First-principles data

- a-InGaZnO4 (cooling rate 270 K/ps), In atom (with a share of the trapped electrons; neighbours O at 2.15, 2.19, 2.33 and 2.42 Å; nearest metal Zn at 2.72 Å; 2.77 Å from the defect) at an O vacancy holding one H (charge -1; as H on metal; the missing O was bonded to 2 In and 2 Ga; nearest metals Ga at 2.1 Å, In at 2.4 Å, Ga at 2.4 Å, In at 2.8 Å and In at 3.2 Å): LAK ΔSCF on r²SCAN geometries (remark: not checked against measurements; a learned potential made the glass; it may ionize in a larger cell; metals trap two of the electrons, and in HSE06 such forms are almost never as stable as charge +1; includes a lasting rearrangement of the glass; without the cell's charged background, about 0.2 eV higher per unit of positive charge) In 3d core-level binding energy shift relative to the In average in the defect-free film -0.56 eV